formula & space group & system & functional & remark & result \\
\hline
monoclinic ScInCu2O4 & P2/m, monoclinic & - & MACE-MPA-0+D3(BJ) (machine-learned potential) & without LO-TO splitting & highest Γ-point phonon frequency 640 cm^-1 \\
InGaSSe & P3m1 & +1.2% biaxial strain in the (0001) plane & PBE+D3(BJ) & - & a 3.866 Å; lattice constant c 31.86 Å; crystallographic density D_x 4.760 g/cc; ⟨d_NN⟩ 2.516 Å; shortest Se–neighbor distance in the first coordination shell 2.501 Å; largest Se–ligand distance in the first coordination shell 2.627 Å \\